Computed values

We ran LAK on r2SCAN geometries on an O atom (bonded to 2 In and 2 Zn; 3.57 Å from the defect) at interstitial H (charge -1; as H on metal; nearest metals In at 1.8 Å, Ga at 2.8 Å, In at 3.1 Å, In at 3.1 Å and Zn at 3.2 Å) in low-density amorphous structure of InGaZnO4 at 4.75 grams per cubic centimetre (remark: such values missed their lab check; a learned potential made the glass; usually not the lowest form at this charge; the sign means little, as η is near 1) and found that its C_Q(¹⁷O) is 1.36 MHz.
We ran transition-state theory on optB88-vdW//r2SCAN+rVV10 on WF6 adsorbed on a full inhibitor layer of (dimethylamino)trimethylsilane (bound by SiMe3(NMe2) + H* → SiC3H9* + C2H7N; 2.8 per nm²) on a-SiO2 (4.1 OH/nm²) (1.45 nm² cell, gas at 10 Pa) (remark: not checked against measurements; one patch of a glass that a learned potential made; the slab has a lower form; with estimated vibrations) and found that its log10(equilibrium coverage) of the molecularly adsorbed species at 400 °C, as a fraction of sites and with reactions neglected is -9.3.